CCF_ads on iridium (100) was studied in rev-vdW-DF2 (remark: this method missed its lab check), where its formation energy E_f with respect to gaseous CH4, HF and H2 equals 2.60 eV.
Within RPBE//rev-vdW-DF2, atomic H adsorbed on Rh(211) precovered with 2.2 hfac per nm² (1.78 nm² cell, hfac: hexafluoroacetylacetonate) (remark: the same calculation in rev-vdW-DF2 missed its lab check on clean surfaces; the layer rearranges into a lower form than its reference; the search may have missed a lower arrangement of the layer) is found to have a ΔE_f (vs. H2(g)) of -0.28 eV.